r2SCAN+U predicts that CuPtO2 (space group Pmna, #53) has an energy above hull of 0.0 meV/atom, a density of 10.21 g/cm³ and a formation energy with spin-orbit coupling of -0.732 eV/atom.
r2SCAN+rVV10 gives Na3BiCl6 (space group C2, #5) an energy above hull of 8 meV/atom, a cohesive energy of 3.15 eV/atom, a density of 3.08 g/cm³ and a formation energy with spin-orbit coupling of -1.728 eV/atom.